DFT results

Q: What does PBEsol give for a SrNi4Sn2(101) slab [I4/mcm] (13.7 Å thick film)?
A: The near-Fermi-level density of states (DOS, window half-width ≈ 0.2 eV) is 0.710 states/eV per atom.

Q: What does r2SCAN give for Hg substituting for Al in Ca2AlGeP [P21/m] (12.5% Hg)?
A: The a-axis length is 6.707 Å, the unit-cell edge length b is 4.200 Å, the lattice parameter c is 8.560 Å, the average distance from the dopant site to its 4 nearest neighbors is 2.735 Å and the ΔV_atom/V_atom is 1.175 %.

Q: What does M08-HX give for NaAg5As2S8 [Pm]?
A: The calculated band-gap energy is 4.41 eV.

Q: What does PBEsol give for La2Au2CuPt3 [Cm]?
A: The near-Fermi-level density of states (DOS, window half-width ≈ 0.4 eV) is 0.426 states/eV per atom and the LaAuCu2–LaAuPt2 mixing energy (Cmcm endmembers as reference) is -54.47 meV atom⁻¹.

Task: estimate the SevenNet-0 (machine-learned potential) result for neutral antisite Zr on the Al sublattice in ZrTa2AlC2 [P6_3/mmc] (48-atom supercell, referenced to the pure elements).
Answer: ΔE_f 0.37 eV

Q: What does HSE06 give for CaLaAgSe3 [Cmcm]?
A: The calculated widest gap in the density of states around E_F is 2.206 eV and the calculated gap between the highest occupied and lowest unoccupied levels is 2.206 eV.

Task: estimate the LDA result for FeSeO4 [Pmn2_1] (remark: not the ground state).
Answer: largest atomic spin magnetic moment 3.506 Bohr magnetons

Q: What does r2SCAN+SOC give for a Hf2Zr3N4(10-10) slab [P-3m1] (8.3 Å thick film) (remark: doubtful: it includes the strain energy of another functional's geometry)?
A: The γ_surf is 2.50 J m⁻².

Task: estimate the PBEsol result for a Li atom occupying a Ga lattice site (site 2 of 3) in Ca2Zn3Ga4Si [C222] (substituted fraction x = 1/12).
Answer: near-Fermi-level density of states (DOS, window half-width ≈ 0.4 eV) 0.293 states/eV per atom

Task: estimate the PET-OMat-S (machine-learned potential) result for an AuSn2Sb(11-20) slab [R-3m] (8.4 Å thick film).
Answer: γ_surf 0.44 J m⁻²

Task: estimate the PBEsol result for an In atom occupying a Mn lattice site in CsCl-type MnPd (substituted fraction x = 1/16).
Answer: a-axis length 3.066 Å, average distance from the dopant site to its 8 nearest neighbors 2.693 Å and ΔV_atom/V_atom 1.536 %

Task: estimate the HSE06 result for the (10-10) surface of Fe2Co2PtNi [P-3m1] (14.0 Å film).
Answer: calculated band-gap energy 0.00 eV

Task: estimate the rev-vdW-DF2 result for a Pt3In8Ga(111) slab [Pm-3m] (7.4 Å thick film).
Answer: near-Fermi-level density of states (DOS, window half-width ≈ 0.2 eV) 0.403 states/eV per atom

Task: estimate the r2SCAN+rVV10 result for a Sn atom occupying a Zn lattice site (site 1 of 2) in CaNi2Zn3 [P6/mmm] (11.1% Sn doping).
Answer: near-Fermi-level density of states (DOS, window half-width ≈ 0.4 eV) 0.486 states/eV per atom

Task: estimate the PBEsol result for an ordered Li2S0.5Se0.5(101) slab [P4/mmm] (16.7 Å thick film).
Answer: γ_surf 0.35 J m⁻²

Q: What does r2SCAN give for a neutral B interstitial in UGa3 [Pm-3m] (32-atom cell)?
A: The near-Fermi-level density of states (DOS, window half-width ≈ 0.4 eV) is 0.496 states/eV per atom, the total magnetic moment per cell is 0.001 Bohr magnetons and the largest atomic spin magnetic moment is 2.342 Bohr magnetons.

Task: estimate the LDA result for Zr3SnSi [Cmmm] (remark: doubtful: it includes the strain energy of another functional's geometry).
Answer: ΔH_f -0.75 eV per atom

Task: estimate the HSE06@PBE result for a LaCO(010) slab [C2/m] (7.9 Å thick film).
Answer: electron affinity (EA) 0.94 eV

Q: What does RS-DDH give for BeAg2GeSe4 [I-4]?
A: The calculated widest gap in the density of states around E_F is 1.633 eV and the calculated gap between the highest occupied and lowest unoccupied levels is 1.633 eV.

Task: estimate the rVV10 result for a neutral Cl interstitial in InSbCl6 [P312] (24-atom cell).
Answer: total magnetic moment per cell 1 Bohr magnetons and largest atomic spin magnetic moment 0.454 Bohr magnetons

Task: estimate the r2SCAN+SOC result for the (10-10) surface of Pt2ZnGe2 [P-3m1] (11.2 Å film).
Answer: workfunction 4.83 eV

Task: estimate the LDA result for a FePd2Cu(100) slab [I4/mmm] (9.7 Å thick film).
Answer: magnetic moment per atom 0.95 μB/atom

Task: estimate the LDA result for a neutral Zr-on-Te antisite (next to 4 Zr) in a sheet of ZrTe3 (32-atom cell) (remark: doubtful).
Answer: workfunction 5.18 eV

Task: estimate the BEEF-vdW result for a Si atom occupying a S lattice site in 2H-NbS2 (substituted fraction x = 1/16) (remark: doubtful: it includes the strain energy of another functional's geometry).
Answer: substitutional energy 2.06 eV